With r2SCAN+rVV10, we obtain for the reaction Si-H* + SiMe3(NMe2) → Si-SiMe3* + HNMe2 (SiMe3(NMe2) = (dimethylamino)trimethylsilane) on 2×1 reconstruction of Si(100) with one NH2 and one H coadsorbed on each dimer and NH2 at the same end of every dimer in a row (1.18 nm² supercell) a length of the new Si-Si bond in the product of 2.37 Å.